Calculated properties

r²SCAN gives Si substituting for Al in Zr6RhAl2 [P-62m] (1 in 6) a density of states within about 0.4 eV of the Fermi energy of 0.944 states/eV per atom.
GGA-PBEsol predicts that a Ba-on-K substitution (Ba_K) in K2HfNbO6 [Fm-3m, no. 225] (1 in 8) has a density of states within about 0.4 eV of the Fermi energy of 0.432 states/eV per atom.
GGA-PBEsol gives a neutral Mn interstitial (Mn_i) in MnSn4 [Fmmm, no. 69] (30-atom cell) a density of states within about 0.4 eV of the Fermi energy of 0.625 states/eV per atom, a near-EF spin polarization of -5.69 %, a cell spin magnetic moment of 2.939 μB and a max. atomic spin moment ms of 2.854 μB.
BEEF-vdW predicts that a Zn-on-Al substitution (Zn_Al) in Mo3Co3Al2 [R32, no. 155] (1 in 8) has a density of states within about 0.4 eV of the Fermi energy of 0.912 states/eV per atom.